Simulation summary

a learned potential, on a structure that the potential relaxed and DFT didn't predicts that Ta2BP [P63/mmc] has a volume after relaxation with a machine-learning interatomic potential instead of DFT of 13.83 Å3/atom, a ΔE_f with both energy and relaxation from an ML potential instead of DFT of -0.912 eV/atom and a ML-potential decomposition energy (negative if stable, structure relaxed by the potential and not by DFT) of 41 meV per atom.